Calculated properties

[r²SCAN+rVV10] NiAl(110) (clean surface), reaction Mo(CO)6 → Mo(CO)5* + CO*, in-plane cell area 0.92 nm²: Bader charge of the reacting Ni atom at the transition state = -1.26 e, Bader charge of the reacting Mo atom at the transition state = 1.31 e, Bader charge of the reacting C atom at the transition state = 0.54 e